compound, system, theory, remark, result
amorphous oxide of Ga and Zn in the atomic ratio 1:2, "O atom (bonded to 1 Ga and 2 Zn; 3.56 Å from the defect) at an O vacancy (charge +2; the missing O was bonded to 1 Ga and 2 Zn; nearest metals Zn at 2.5 Å, Zn at 2.5 Å, Ga at 2.9 Å, Ga at 3.1 Å and Ga at 3.4 Å)", LAK on r²SCAN geometries, such values missed their lab check; a learned potential made the glass; includes a lasting rearrangement of the glass, quadrupole coupling C_Q of ¹⁷O 4.94 MHz
AlH₂(hfac)(a) → AlH₂(a) + hfac(a) on the ruthenium (0001) surface, hfac: hexafluoroacetylacetonate, rev-vdW-DF2, this method puts whole depositions too far uphill, reaction energy (each species adsorbed separately) 0.90 eV
the aqueous cleavage of the Si-N bond of Si(CH3)(OH)2-NHSiH3 (a cluster model of SiCN) by water (helped by H3PO4), "3 further explicit waters, etchant at 1 mol/L, associative path", LC-ωPBE-D3(BJ)/SMD//B3LYP-D4, this method missed its lab check; ωB97M-V's Si-N barriers are far below those from measured etch rates, "Gibbs energy barrier at 25 °C (largest rise from the reactants or any minimum reached first) 44.9 kJ/mol; log10 of the Eyring rate per bond in s⁻¹ (25 °C, 1 mol/L of etchant) 4.9"
freestanding (111)-oriented monoclinic ZrO₂ (P21/c) thin film with a thickness of 5 cation layers, "at -3% biaxial strain, bare", r²SCAN+rVV10, not checked against measurements; the k-mesh can miss a band edge, "electron affinity (from the bulk band edge, mean of both faces) 3.00 eV"
(0001) surface of cobalt with one adatom, "reaction Co* + Hacac(g) → Co(acac)* + 0.5 H2(g) at the added Co atom (originally bonded to 3 Co), 1.31 nm² cell", r²SCAN+rVV10, not checked against measurements; a state may be metastable, reaction energy of the ligand's uptake -1.94 eV
elementary step SiH₃CH₃* → CH₃* + SiH₃* on CoSi(100) with mixed Co/Si termination, -, harmonic transition-state theory on r²SCAN+rVV10//rev-vdW-DF2, the same calculation in rev-vdW-DF2 missed its lab check on barriers; it probably has a faster way to split; the slab's lower magnetic state isn't used, "log10 of the forward rate constant in s⁻¹ (200 °C) 2.3; log10 of the forward rate constant in s⁻¹ (300 °C) 4.1; log10 of the forward rate constant in s⁻¹ (400 °C) 5.4; log10 of the backward rate constant in s⁻¹ (300 °C, per site at unit coverages) 3.2; log10 of the reaction probability per collision from the gas (300 °C) -0.2"
"Si(111), with one H on each top Si atom", "etch step (*Si)GeHF2 + HF(g) + H2O(g) → *SiH + GeHF3(g) + H2O(g) (HF breaking the last Ge-Si back bond, with H2O as the proton's relay), 1.15 nm² cell", r²SCAN+rVV10, -, Ge-F distance at the transition state (a bond that the reaction forms) 1.81 Å; O-H distance at the transition state (a bond that the reaction forms) 0.98 Å; Si-H distance at the transition state (a bond that the reaction forms) 1.82 Å; F-H distance at the transition state (a bond that the reaction breaks) 3.25 Å; O-H distance at the transition state (a bond that the reaction breaks) 1.32 Å; Ge-Si distance at the transition state (a bond that the reaction breaks) 2.60 Å
single NbOBr₂ sheet adopting the NbOI₂ crystal structure, "at +4% strain along the halogen-bridged axis with the other axis held, in a form with no polar shift, on the polar form's lattice", HSE06 on r²SCAN+rVV10 geometries, not checked against measurements, energy relative to the polar form 60.42 meV per 8-atom cell